First-principles data

Calculations on the bond scission of adsorbed MoBr<sub>4</sub> that gives MoBr<sub>3</sub>* and Br* on molybdenum (321) with r²SCAN+rVV10//rev-vdW-DF2 (remark: this method puts whole depositions too far uphill) yield a ΔE<sub>r</sub> (each adsorbed species calculated separately) of -0.28 eV.
Calculations on the gas-phase reaction WCl2(NMe2)4 → WCl2(NMe2)3 + NMe2 with a collision-limit estimate on ωB97M(2)//PBE0-D3(BJ) (remark: not checked against measurements) yield an upper-bound log10 k(p→∞) at 200 °C, with k in s⁻¹ of -2.8, an upper-bound log10 k(p→∞) at 300 °C, with k in s⁻¹ of 1.2 and an upper-bound log10 k(p→∞) at 400 °C, with k in s⁻¹ of 3.9.
With HSE06, we obtain for the Sb<sub>C</sub> defect in diamond (C) (net spin 0 μB at charge +1 and 1 μB at charge 0) (remark: such values missed their lab check) a PL FWHM (0 K, hole capture, initial charge 0) of 0.25 eV.
With HSE06 on r²SCAN geometries, we obtain for an O atom (bonded to 4 In; 2.53 Å from the defect) at interstitial H (charge -1; as a hydroxyl; nearest metals In at 2.5 Å, In at 2.5 Å, In at 2.6 Å, In at 2.8 Å and In at 2.8 Å) in a-In<sub>2</sub>O<sub>3</sub> (remark: such values missed their lab check; a learned potential made the glass; it may ionize in a larger cell; metals trap two of the electrons, and in HSE06 such forms are almost never as stable as charge +1; includes a lasting rearrangement of the glass) a nuclear quadrupole coupling constant C_Q of ¹⁷O of 1.57 MHz.
Calculations on the Mg<sub>W</sub> defect in monoclinic WO<sub>3</sub> (space group P2<sub>1</sub>/c, No. 14) with r2SCAN (remark: this charge state isn't settled) yield a closest magnesium–oxygen distance, charge state +2 of 1.86 Å, an off-centre displacement of the Mg atom at charge +2 of 0.70 Å, a closest magnesium–oxygen distance, charge state +1 of 1.87 Å, an off-centre displacement of the Mg atom at charge +1 of 0.61 Å, a closest magnesium–oxygen distance, charge state -1 of 1.92 Å and an off-centre displacement of the Mg atom at charge -1 of 0.44 Å.
With PBEsol (partly with r²SCAN force constants) + Boltzmann transport (3- and 4-phonon and isotope scattering), we obtain for ZnTe (remark: well above measurements, though those samples conduct poorly) a 200 K lattice thermal conductivity of 36.4 W/(m·K), a 300 K lattice thermal conductivity of 21.6 W/(m·K), a 400 K lattice thermal conductivity of 14.7 W/(m·K) and a 600 K lattice thermal conductivity of 8.42 W/(m·K). Measurements on ZnTe (F-43m) find a thermal conductivity of 0.18 W/(cm K) (cubic, 300 K).
With PBE0-D3(BJ) on r²SCAN+rVV10 geometries, we obtain for the reaction La-O + H2O → La-OH + H-O of one molecule with one La-O bond in La<sub>2</sub>Si<sub>2</sub>O<sub>7</sub> (amorphous) (at one 2.75 Å bond picked for a low transition state, with the attacked La bonded to 8 O, and the leaving O to 1 Si and 2 La at angles of 92° and 98° to the bond) (remark: a learned potential made the glass) a calculated E<sub>g</sub>(Γ) before the molecule arrives of 6.59 eV and a calculated E<sub>g</sub> (supercell, Γ, pre-reaction complex) of 6.72 eV.
Calculations on the reaction Ni(Me-amd)* → Ni(CH3NC(CH3)NCH2)* + H* on Ni-terminated δ-Ni2Si(100) (axes b < a < c) (Me-amd: N,N'-dimethylacetamidinate) with rev-vdW-DF2 (remark: this method puts whole depositions too far uphill) yield a ΔE<sub>r</sub> (each adsorbed species calculated separately) of 0.29 eV.